{"formula": "bare Cu(111) substrate", "case": "ordered monolayer of the phosphonic acid C11H26NO3P (R-PO(OH)2 → RPO3H* + ½ H2, R = 11-aminoundecyl), 5.21 molecules per nm², 2 per cell", "xc": "optB88-vdW on rev-vdW-DF2 geometries", "remark": "not checked against measurements; noisy by about 0.05 eV", "bare-surface work function Φ_0 [eV]": 5.09}
{"formula": "bare Mo(110)", "case": "ordered monolayer of the phosphonic acid C6H7O3P (R-PO(OH)2 → RPO3H* + ½ H2, R = phenyl), 4.09 molecules per nm², 2 per cell", "xc": "optB88-vdW on rev-vdW-DF2 geometries", "remark": "not checked against measurements; noisy by about 0.05 eV", "bare-surface work function Φ_0 [eV]": 4.85}